Computed values

* α-cristobalite SiO2(101) with 4.9 single silanols per nm², band of the antisymmetric Ru-C stretch of CH bonded to two C and Ru (mixed with the skeletal bend at CH bonded to two C and Ru; one mode per cell) at the reacting site before the step O-Ru(C5H5)* + HCOOH → O-Ru(O2CH)* + CpH (earlier: RuCp2 binds at O-H and loses Cp as CpH), 1.6 nm² cell: r²SCAN+rVV10 (remark: not checked against measurements) I$_{IR}$ per cell (E ⊥ surface) 1.1 km/mol